Crystal	Case	Theory	Remark	Energy of the heaped or upright form less the flat-lying form [eV]
2-atom Mg cluster on θ-TaN(0001) terminated by one monolayer of NH in the next N positions	without surface reaction	r2SCAN+rVV10	this method missed its lab check; the program warned about an electronic state; the slab's magnetism may be an artefact; an idealized termination	1.25
3-atom Au cluster on the bare RuO₂(110) surface	without surface reaction	PBEsol	the same calculation in r2SCAN+rVV10 missed its lab check; the slab's magnetism may be an artefact	-0.22
6-atom Mn cluster adsorbed on Si(111) whose top Si atoms each carry one CH₃	without surface reaction	HSE06+D3(BJ)//r2SCAN+rVV10	the same calculation in r2SCAN+rVV10 missed its lab check; may include a change of the surface itself; another search's cluster is lower in this method; rests on an intact structure that is metastable against reacting with the surface; its magnetic state differs between methods; the flat form isn't level	-0.84
cluster of 5 Zn atoms on a MoSe₂ monolayer	without surface reaction	PBEsol	the same calculation in r2SCAN+rVV10 missed its lab check; a larger cell may hold a lower, longer shape	0.09
W_3 on bare La₂O₃(0001) (hexagonal phase)	without surface reaction	r2SCAN+rVV10	this method missed its lab check	1.99
a 4-atom Nb cluster on TiN(111), with a full layer of O in the places of the next N	unreacted with the surface	r2SCAN+rVV10	this method missed its lab check; rests on an intact structure that is metastable against reacting with the surface; an idealized termination; the flat form isn't level	-0.80
supported Sb_5 cluster on 1L PtSe₂ (1T polytype)	without surface reaction	rev-vdW-DF2	the same calculation in r2SCAN+rVV10 missed its lab check; the flat form isn't level	-0.80
Sb_5 adsorbed on pristine β-Si₃N₄(0001)	without surface reaction	rev-vdW-DF2	the same calculation in r2SCAN+rVV10 missed its lab check; the surface is metastable, as it has a lower form	0.82
Rh_2 cluster on the clean m-WO₃(001) surface	without surface reaction	HSE06+D3(BJ)//r2SCAN+rVV10	the same calculation in r2SCAN+rVV10 missed its lab check; an atom lies within the surface; the program warned about an electronic state	0.26
cluster of 3 Re atoms on a MoS₂ monolayer	without surface reaction	PBEsol	the same calculation in r2SCAN+rVV10 missed its lab check; rests on an intact structure that is metastable against reacting with the surface	-0.98
a 2-atom Fe cluster on α-cristobalite SiO2(101) with 2.4 OSiMe3 and 2.4 OH per nm²	unreacted with the surface	r2SCAN+rVV10	this method missed its lab check; may include a change of the surface itself; an atom lies within the surface; rests on an intact structure that is metastable against reacting with the surface; the flat form isn't level	0.08
adsorbed 6-atom Nb cluster on hydroxylated monoclinic-phase HfO₂(-111) carrying 2.3 terminal and 2.3 bridging OH per nm²	without surface reaction	r2SCAN+rVV10	this method missed its lab check; rests on an intact structure that is metastable against reacting with the surface; the program warned about an electronic state; the flat form isn't level	-1.19
Zn_5 adsorbed on pristine β-Mo₂N(001)	without surface reaction	r2SCAN+rVV10	this method missed its lab check; the slab's magnetism may be an artefact	1.43
Zn_3 cluster on an h-BN monolayer	without surface reaction	r2SCAN+rVV10	this method missed its lab check	0.19
Ti5 cluster on Ag(111)	without surface reaction	RPBE	the same calculation in r2SCAN+rVV10 missed its lab check	-0.51
supported Fe_2 cluster on 1L HfS₂ (1T polytype)	without surface reaction	HSE06+D3(BJ)//r2SCAN+rVV10	the same calculation in r2SCAN+rVV10 missed its lab check; rests on an intact structure that is metastable against reacting with the surface	0.75